Computed values

Sb2Se3 [Pnma], +2.25% biaxial strain in the (100) plane, other dimensions held by PBE+D3(BJ) → mean distance to the nearest neighbour 2.684 Å, shortest distance from Sb to its first shell of neighbours 2.630 Å, longest distance from Sb to its first shell of neighbours 3.199 Å
TaMoN2 [P4/mmm], on the lattice of TaNbN2 by GGA-PBEsol → mean distance to the nearest neighbour 2.186 Å, mean distance from the Mo site to its 6 nearest neighbours 2.187 Å